When a surface Co atom (bonded to 7 Si, and to S of the adsorbate; 0.6 Å below the adsorbate-free surface's top heavy atom) beside intact adsorbed SO2 on bare CoSi2(111), ending in a Si-Co-Si trilayer (coverage 0.91 per nm²) is calculated with RPBE ΔSCF on r2SCAN+rVV10 geometries (remark: its lab check passed, but had no case like this), the Co 2p3/2 chemical shift referenced to the substrate's own Co 2p3/2 line is 0.14 eV.

When a surface Co atom (bonded to H and 9 Co; level with the adsorbate-free surface's top heavy atom; one of 2 alike) beside reacted BuSH (split into C4H9S (on Co) and H (on Co)) on uncovered (0001) face of cobalt (coverage 1.19 per nm²) is calculated with PBEsol ΔSCF on r2SCAN+rVV10 geometries (remark: its lab check passed, but had no case like this; other products may be lower; about the mean of a spin-split line), the Co 2p3/2 chemical shift referenced to the substrate's own Co 2p3/2 line is -0.13 eV.